Simulation summary

Compound; System; Method; Remark; Activation energy of diffusion, formation plus migration (along [-110], stoichiometric crystal at 300 °C) [eV]
Ni adatom on Ni/Si-terminated fluorite NiSi2(110); non-reconstructed surface; r²SCAN; "this method missed its lab check on pure metals' adatoms; which defect holds an off-stoichiometry is unsure; this ideal face wouldn't be stable in equilibrium"; 2.77